DFT results

## TaWAs2 (space group Imm2)
BEEF-vdW results
energy of formation: -0.1 eV/atom

## MgCdCu3Sn (space group P63mc)
WC results
energy of formation: -0.1 eV/atom

## TaMo2N3 (space group R32, No. 155)
TM results
energy of formation: -0.7 eV/atom

## Hf2ZrNi4P4 (space group I-42m, No. 121)
MACE-MPA-0 (machine-learned potential) results
energy of formation: -0.9 eV/atom

## YPd4Cu2In (space group R-3m, No. 166)
DFT (r2SCAN) results
energy of formation: -0.5 eV/atom

## Pb2TiSnO6 (space group Pmm2, No. 25)
DFT (r2SCAN) results
energy of formation: -2.1 eV/atom

## MgCdZn2O4 (space group Pmm2, No. 25)
DFT (PBEsol) results
energy of formation: -1.7 eV/atom

## CoCu3Ni4 (space group P4/mmm, No. 123)
SCAN+rVV10 results
remark: doubtful: it includes the strain energy of another functional's geometry
energy of formation: 0.1 eV/atom

## Y2AsP (space group P4/mmm, No. 123)
hybrid DFT (HSE06) results
remark: doubtful: it includes the strain energy of another functional's geometry
energy of formation: -1.8 eV/atom

## Zr3NbCN3 (space group Amm2, No. 38)
WC results
remark: doubtful: it includes the strain energy of another functional's geometry
energy of formation: -1.7 eV/atom

## InGaAl5P7 (space group R3m, No. 160)
hybrid DFT (HSE06) results
energy of formation: -0.6 eV/atom

## MgLi2SiS4 (space group I-42m, No. 121)
PET-MAD-S 1.6 (machine-learned potential) results
energy of formation: -1.4 eV/atom